LDA predicts that ScB5P6 in P-62m (on the lattice of AlB5P6) (remark: doubtful) has a near-Fermi-level density of states (DOS, window half-width ≈ 0.4 eV) of 0.127 states/eV per atom.
LDA predicts that ZrFe4Al8 in I4/mmm, #139 (FM spin arrangement) has a near-Fermi-level density of states (DOS, window half-width ≈ 0.4 eV) of 0.597 states/eV per atom, a spin polarisation in the vicinity of the Fermi level of -15.85 % and a maximum spin magnetic moment on a single atom of 1.222 μ_B.
PBE predicts that Na4Cr4PAs3 in Pmm2, #25 (uniaxial strain ∥ [001]: +0.8%) has a near-Fermi-level density of states (DOS, window half-width ≈ 0.4 eV) of 0.509 states/eV per atom, a spin polarisation in the vicinity of the Fermi level of -11.97 % and a maximum spin magnetic moment on a single atom of 2.283 μ_B.
PBE+D3(BJ) predicts that WMo2ReS8 in P3m1, #156 ((0001) plane strained biaxially by +1%) has a near-Fermi-level density of states (DOS, window half-width ≈ 0.4 eV) of 0.264 states/eV per atom, a spin polarisation in the vicinity of the Fermi level of 15.75 %, a maximum spin magnetic moment on a single atom of 0.343 μ_B, a strain energy per atom of 1.576 meV atom⁻¹ and a ⟨σ∥⟩ (tension positive) of 1.983 GPa.